Calculated properties

## C11b WSi₂(110)/O/C11b WSi₂(110) junction with 7.1 O atoms/nm², layers listed bottom to top, close-packed directions aligned
r2SCAN + Landauer transport results
remark: this method missed its lab check on sharp joins of pure metals; an idealized interface; sensitive to the cell, as the crystal has few channels; a lower structure may exist
area-normalized resistance: 12.0 fΩ m²
R̄: 61.3 %
Landauer–Büttiker conductance per unit area: 0.05099 ×10¹⁵ S/m²

## hcp Ru(0001) / I4/mmm Al4Ca(100) junction, stack order bottom → top, 29:4 coincidence-lattice match, strained by at most 2.2%, twist angle 9° between consecutive crystals' close-packed rows
PBEsol + Landauer transport results
remark: the same calculation in r2SCAN missed its lab check on sharp joins of pure metals; an idealized interface
area-normalized resistance: 2.58 fΩ m²
1 − T̄ for electrons incident from the lower Ru (T̄ = mean transmission probability): 84.8 %
mean R for electrons entering the interface from the upper Al₄Ca: 44.6 %
Landauer–Büttiker conductance per unit area: 0.2510 ×10¹⁵ S/m²